Computed values

1. monoclinic Fe<sub>2</sub>PtNi (C2/m): r²SCAN (remark: doubtful: it includes the strain energy of another functional's geometry) formation energy -0.1 eV per atom
2. hexagonal MgY<sub>2</sub>Se<sub>4</sub> (P-6m2): GGA-PBE formation energy -1.5 eV per atom
3. tetragonal Gd<sub>2</sub>NiGa<sub>10</sub> (I4/mmm): PBE+U formation energy -0.4 eV per atom
4. ScNbSe6, sheet: MACE-MPA-0 (machine-learned potential) (remark: doubtful) formation energy -0.8 eV per atom
5. tetragonal PbTiO<sub>2</sub>Se (P4mm): SevenNet-l3i5 (machine-learned potential) formation energy -1.8 eV per atom
6. tetragonal ordered Ag<sub>3</sub>P<sub>0.5</sub>As<sub>0.5</sub> (P4/mmm): PET-OMAD-S (machine-learned potential) formation energy 0.1 eV per atom
7. triclinic In<sub>12</sub>P<sub>6</sub>As<sub>3</sub>BiSb<sub>2</sub> (P1): PET-OMat-S+D3(BJ) (machine-learned potential) formation energy -0.1 eV per atom
8. PbSiSb2 (R3m): LAK (remark: doubtful: it includes the strain energy of another functional's geometry) formation energy 0.2 eV per atom
9. RuAg2 (Fm-3m): GGA-PBE formation energy 1.1 eV per atom
10. monoclinic Ba<sub>2</sub>LaSbO<sub>6</sub> (C2/m): WC formation energy -2.7 eV per atom
11. hexagonal MoReS<sub>4</sub> (P-6m2): PBE+D3(BJ) formation energy -0.7 eV per atom
12. orthorhombic ordered Cd<sub>0.5</sub>Zn<sub>0.5</sub>O (Cmmm): GGA-PBEsol formation energy -1.2 eV per atom
13. monoclinic MnCrP<sub>8</sub> (C2): PET-OMat-S (machine-learned potential) formation energy -0.3 eV per atom
14. rhombohedral Ti<sub>2</sub>Si<sub>3</sub>C<sub>5</sub> (R3m): rev-vdW-DF2 formation energy 0.3 eV per atom
15. orthorhombic TaVO<sub>5</sub> (Pmn2<sub>1</sub>): GGA-PBEsol (remark: doubtful) formation energy -2.6 eV per atom
16. hexagonal SiC (P-6m2): DFT-LDA (remark: doubtful: it includes the strain energy of another functional's geometry) formation energy 1.0 eV per atom [experiment: SiC (phase not stated): formation enthalpy = -65.3 kJ/mol (298 K)]
17. Ag2Bi (R-3m): GGA-PBEsol formation energy 0.2 eV per atom
18. triclinic ordered LiInSi<sub>0.5</sub>Ge<sub>1.5</sub>O<sub>6</sub> (P1): GGA-PBE formation energy -1.9 eV per atom
19. Mg3PAs (Pmm2): WC formation energy -0.6 eV per atom
20. orthorhombic Ge<sub>2</sub>BiGa<sub>3</sub>S<sub>8</sub> (C222): GGA-PBE formation energy -0.3 eV per atom
21. rhombohedral NaAsF<sub>4</sub> (R-3m): DFT-LDA formation energy -2.4 eV per atom
22. hexagonal PbZnTe<sub>2</sub> (P6<sub>3</sub>mc): rVV10 formation energy -0.3 eV per atom
23. Fe2NiSi (F-43m): GGA-PBE (remark: doubtful: it includes the strain energy of another functional's geometry) formation energy -0.3 eV per atom
24. hexagonal AlN (P-6m2), initial structure: WC type: GGA-PBE (remark: doubtful: it includes the strain energy of another functional's geometry) formation energy -0.6 eV per atom [experiment: AlN (hexagonal, P63mc): formation enthalpy = -318.6 kJ/mol]
25. 4H-ZnS, initial space group P63mc, form 1: r2SCAN+D3(BJ) formation energy -1.0 eV per atom [experiment: ZnS (sphalerite, F-43m): formation enthalpy = -202.9 kJ/mol, or -1.051 eV/atom (298 K)]
26. Li2In3Sn2Pb (Pmmm): GGA-PBE formation energy -0.1 eV per atom
27. monoclinic HfZr<sub>2</sub>GeO<sub>8</sub> (P2/m): MACE-MPA-0 (machine-learned potential) formation energy -2.9 eV per atom
28. tetragonal RhCuAl<sub>2</sub> (P4/mmm): PET-OMat-S (machine-learned potential) formation energy -0.6 eV per atom
29. cubic GeHfO<sub>3</sub> (Pm-3m): GGA-PBE formation energy -2.1 eV per atom
30. monoclinic Sc<sub>4</sub>YAlN<sub>6</sub> (C2/m): r²SCAN formation energy -1.9 eV per atom
31. A15 Cr<sub>3</sub>Pt (Pm-3n), initial structure: P42/mmc: GGA-PBEsol formation energy 0.0 eV per atom
32. monoclinic BAl<sub>2</sub>As<sub>2</sub>Sb (Cm): GGA-PBE formation energy 0.0 eV per atom